With SCAN, we obtain for In2YKCl6 (space group R3) ([1-100]–[0001] shear strain: +3%) (remark: doubtful) an electron effective mass m* of 0.96 m0. With DFT (PBEsol), we obtain for PdTl2F3Br (space group Amm2) an electron effective mass m* of 0.84 m0. Calculations on TiSn2O4 (space group P4_2/mbc) (-3% uniaxial deformation along [110]) with r2SCAN meta-GGA yield an electron effective mass m* of 1.48 m0. Calculations on AlGaTe2 (space group I4/mcm) with DFT (PBEsol) yield an electron effective mass m* of 0.40 m0. Calculations on PbBr2 (space group R-3m) with DFT-LDA yield an electron effective mass m* of 0.42 m0. Calculations on alpha-cristobalite GeO2 (space group P41212) (-1.6% uniaxial strain along [110]) with DFT (PBEsol) yield an electron effective mass m* of 0.45 m0. With DFT-LDA, we obtain for Ca3WO6 (space group Fm-3m) (at 3 GPa) (remark: doubtful) an electron effective mass m* of 0.79 m0. With DFT-LDA, we obtain for C4H10F4SiS2 (space group P2_1/c) an electron effective mass m* of 1.25 m0. With DFT-LDA, we obtain for HgCdBeTe3 (space group P3m1) an electron effective mass m* of 0.06 m0. Calculations on 3R-MoS2 (space group R3m) ([1-100]–[0001] shear strain: +4.5%) with non-SCC DFTB+LJ (tight binding) (remark: doubtful) yield an electron effective mass m* of 0.84 m0. Experiment gives MoS2 (P63/mmc) an electron mass of 0.85 m_e (approximate, electron-doped surface layer, density of order 1e13 cm-2, ARPES). With GLLB-SC, we obtain for Cd3SiS2F6 (space group P-3m1) an electron effective mass m* of 0.50 m0. Calculations on Zn6CdSe7 (space group R3m) with TASK yield an electron effective mass m* of 0.16 m0. Calculations on AgNa2VSe4 (space group I-42m) (on the lattice of KNa2VSe4) with HSE06 hybrid DFT yield an electron effective mass m* of 0.82 m0. With MS1, we obtain for Ba2ZrGeO6 (space group P4/mmm) an electron effective mass m* of 0.38 m0. Calculations on Sc4Pb2BaO9 (space group R-3m) with mBEEF yield an electron effective mass m* of 0.38 m0. With vdW-DF2, we obtain for C16H22Br6F2As2Sn (space group P-1) an electron effective mass m* of 1.83 m0. With HSE06 hybrid DFT, we obtain for MgCd5S4Te2 (space group P3m1) an electron effective mass m* of 0.16 m0. Calculations on Pb3O4 (space group P4_2/mbc) with r2SCAN meta-GGA yield an electron effective mass m* of 0.38 m0. With DFT-LDA, we obtain for Si2H7NS (space group Cc) (+1.5% biaxial strain parallel to (001), zero out-of-plane strain) an electron effective mass m* of 0.57 m0. Calculations on RbHg2ScTe4 (space group I222) (+0.75% shear strain between [010] and [100]) with HSE06 hybrid DFT yield an electron effective mass m* of 0.52 m0. Calculations on CdGeTeO6 (space group P312) with DFT-LDA yield an electron effective mass m* of 0.27 m0. With AK13, we obtain for MgCuAgI4 (space group Ama2) an electron effective mass m* of 0.48 m0. Calculations on HgBe3S4 (space group P-43m) (fixed Be3HgSe4 cell) with DFT (PBEsol) yield an electron effective mass m* of 0.19 m0. Calculations on KLuS2 (space group R-3m) with r2SCAN+SOC yield an electron effective mass m* of 0.50 m0. With rev-vdW-DF2, we obtain for Al6GaBN8 (space group P3m1) an electron effective mass m* of 0.34 m0. With DFT-LDA, we obtain for Zn4CdSe3Te2 (space group Cm) an electron effective mass m* of 0.06 m0. Calculations on C18H10S4 (space group P-1) (under 2 GPa pressure) with SCC-DFTB+LJ (tight binding) yield an electron effective mass m* of 1.44 m0. Calculations on CdMgS2 (space group P3m1) with DFT (PBEsol) yield an electron effective mass m* of 0.19 m0. With PBEsol+D3, we obtain for AgK5O2Se (space group P4/mmm) (+2% uniaxial deformation along [001]) an electron effective mass m* of 0.45 m0. Calculations on AuCuCs2Cl2Br4 (space group I4/mmm) with DFT-LDA yield an electron effective mass m* of 0.50 m0. With r2SCAN meta-GGA, we obtain for guanajuatite (Bi2Se3) an electron effective mass m* of 0.30 m0. In experiments on Bi2Se3 (R-3m), the electron mass is 0.16 m_e (density-of-states, from transport, extrapolated to band edge). Calculations on Ta2Y3N5O2 (space group I4/mmm) (fixed La3Ta2N5O2 cell) with EV93 yield an electron effective mass m* of 0.18 m0.